Calculated properties

## Cu (111), bare, tricarbonyl(trimethylenemethane)ruthenium adsorbed on a full inhibitor layer of 2,2,6,6-tetramethyl-3,5-heptanedione (enol) (bound by Hthd → C11H19O2* + ½ H2; 1.3 per nm²), less one molecule per cell,, 1.48 nm² periodic slab, gas held at 10 Pa
transition-state theory on r²SCAN+rVV10 results
remark: not checked against measurements; the inhibitors move aside, over an unknown barrier; with estimated vibrations
log10 θ_eq of the intact molecule at 250 °C, neglecting reactions: -1.8

## amorphous MoO3 with 4.1 OH per nm² (a model of molybdenum's native oxide), carrying the product of Mo(MeCp)(CO)2(NO) → Mo(MeCp)(CO)(NO)* + CO, H2 adsorbed, 1.46 nm² periodic slab, gas held at 10 Pa
transition-state theory on HSE06-D3(BJ)//r²SCAN+rVV10 results
remark: not checked against measurements; its electronic state is in doubt; one patch of a glass that a learned potential made; the precursor's own reaction is doubtful
log10 θ_eq of the intact molecule at 250 °C, neglecting reactions: -7.7

## bare TiN(100), trimethylgallium adsorbed on a full inhibitor layer of butanethiol (bound by BuSH → C4H9S* + ½ H2; 5.6 per nm²), 1.78 nm² cell, gas at 10 Pa
transition-state theory on rev-vdW-DF2//r²SCAN+rVV10 results
remark: not checked against measurements; its electronic state is in doubt; the reference layer relaxed to a lower form; with estimated vibrations
log10 θ_eq of the intact molecule at 250 °C, neglecting reactions: -9.7

## amorphous Ta₂O₅ with 4.7 OH per nm², carrying the product of O-H* + MoO₂Br₂ → O-MoO₂Br* + HBr, H2 adsorbed, 1.27 nm² periodic slab, gas held at 10 Pa
transition-state theory on r²SCAN+rVV10 results
remark: not checked against measurements; one patch of a glass that a learned potential made; the precursor's own reaction is doubtful; the reference surface relaxed to a lower form; the slab has a lower form
log10 θ_eq of the intact molecule at 250 °C, neglecting reactions: -7.1

## W (110), bare, MoCl5 adsorbed on a full inhibitor layer of butanethiol (bound by BuSH → C4H9S* + ½ H2; 6.1 per nm²), 1.48 nm² periodic slab, gas held at 10 Pa
transition-state theory on r²SCAN+rVV10 results
remark: not checked against measurements; each molecule is taken to wait as the bound ion; the adsorbed precursor is ionized, so this holds only at about one per cell; with estimated vibrations
log10 θ_eq of the intact molecule at 400 °C, neglecting reactions: -1.7

## β-Si3N4(0001) with 6.0 OH and 6.0 NH per nm², carrying the product of O-H* + Ru(acac)2(CO)2 → O-Ru(acac)(CO)2* + Hacac, H2 adsorbed, 1.50 nm² cell, gas at 10 Pa
transition-state theory on optB88-vdW//r²SCAN+rVV10 results
remark: not checked against measurements; the precursor's own reaction is doubtful; the slab has a lower form
log10 θ_eq of the intact molecule at 250 °C, neglecting reactions: -8.2

## amorphous HfO₂ surface bearing 6.7 OH groups per nm², HfCl4 adsorbed on a full inhibitor layer of phenylphosphonic acid (bound by PhPO3H2 + OH* → PC6H5O3* + H* + H2O; 3.3 per nm²), less one molecule per cell,, 1.19 nm² periodic slab, gas held at 10 Pa
transition-state theory on r²SCAN+rVV10 results
remark: not checked against measurements; one patch of a glass that a learned potential made; with estimated vibrations
log10 θ_eq of the intact molecule at 250 °C, neglecting reactions: -0.1

## hydroxylated hexagonal La2O3(0001), with 10.0 OH per nm², MoCl5 adsorbed on a full inhibitor layer of butanethiol (bound by BuSH + OH* → C4H9S* + H2O; 5.8 per nm²), 1.20 nm² cell, gas at 10 Pa
transition-state theory on rev-vdW-DF2//r²SCAN+rVV10 results
remark: not checked against measurements; the slab has a lower form; the surface has many forms, and lower ones may exist; with estimated vibrations
log10 θ_eq of the intact molecule at 400 °C, neglecting reactions: -10.0

## Ru (0001), bare, bis(hexafluoroacetylacetonato)copper adsorbed on a full inhibitor layer of (dimethylamino)trimethylsilane (bound by SiMe3(NMe2) → SiC5H14N* + ½ H2; 1.9 per nm²), 1.57 nm² periodic slab, gas held at 10 Pa
transition-state theory on optB88-vdW//r²SCAN+rVV10 results
remark: not checked against measurements; the adsorbed precursor is ionized, so this holds only at about one per cell; with estimated vibrations
log10 θ_eq of the intact molecule at 250 °C, neglecting reactions: -0.4

## amorphous Al2O3 with 7.2 OH per nm², carrying the product of Ru(chd)(CO)3 → Ru(chd)(CO)2* + CO, H2 adsorbed, 1.11 nm² cell, gas at 10 Pa
transition-state theory on ωB97M-V//r²SCAN+rVV10 results
remark: not checked against measurements; one patch of a glass that a learned potential made; the slab has a lower form
log10 θ_eq of the intact molecule at 250 °C, neglecting reactions: -7.7

## hydroxylated wurtzite ZnO(0001), with 5.6 bridging OH per nm², bis(ethylcyclopentadienyl)ruthenium adsorbed on a full inhibitor layer of aniline (bound by aniline + OH* → C6H6N* + H2O; 4.9 per nm²), 1.44 nm² cell, gas at 10 Pa
transition-state theory on r²SCAN+rVV10 results
remark: not checked against measurements; the polar slab has an unscreened field; with estimated vibrations
log10 θ_eq of the intact molecule at 250 °C, neglecting reactions: -7.7

## amorphous SiO₂ surface bearing 4.1 OH groups per nm², H2O adsorbed on a full inhibitor layer of CF3COOH (bound by CF3COOH + OH* → C2O2F3* + H2O; 3.4 per nm²), 1.45 nm² periodic slab, gas held at 10 Pa
transition-state theory on rev-vdW-DF2//r²SCAN+rVV10 results
remark: r2SCAN+rVV10 missed its lab check on layers' densities and losses; one patch of a glass that a learned potential made; the slab has a lower form
log10 θ_eq of the intact molecule at 250 °C, neglecting reactions: -6.8